[DFT (PBEsol)] hexagonal Bi2Ge3O9 in P6_3/m, phosphorus substituting for oxygen (next to 1 Ge), 1/18 substitution: total spin moment m_s of the cell = 1 μB, maximum spin magnetic moment on a single atom = 0.372 μB
[DFT (r2SCAN)] Ca2SnO4 in Pbam, Mn substituting for Sn, 1 in 8: total spin moment m_s of the cell = 3 μB, maximum spin magnetic moment on a single atom = 2.735 μB
[LDA+U] Zn3V2O8 in Cmce, W substituting for Zn (site 2 of 2), 1 in 6: total spin moment m_s of the cell = 4 μB, maximum spin magnetic moment on a single atom = 1.067 μB
[DFT (r2SCAN)] Ga5AlNP5 in Pm, neutral Ga vacancy (site 5 of 5), 24-atom cell (remark: doubtful: the moment doesn't fit the electron count, so bands are partly filled on this k-mesh): total spin moment m_s of the cell = 2.014 μB, maximum spin magnetic moment on a single atom = 0.421 μB